Calculations on the (01-18) surface of Hf2RhPdSnAs (space group R3m) with DFT-r2SCAN (remark: may be polar) yield a surface energy σ of 1.80 J/m^2. Calculations on the (2 0 1) surface of Sn4TeSe3 (space group P213) with r²SCAN+rVV10 yield a surface energy σ of 0.36 J/m^2.